Q: What does r²SCAN give for ordered In0.5Ga0.25Al0.25P [Cm, no. 8] (-2% biaxial strain in the (001) plane)?
A: The lattice constant a is 13.04 angstrom, the length of lattice vector b is 3.929 angstrom, the lattice parameter c is 7.070 angstrom, the theoretical density is 4.178 g/cm3, the mean NN distance is 2.393 angstrom and the shortest Ga–neighbor distance in the first coordination shell is 2.350 angstrom.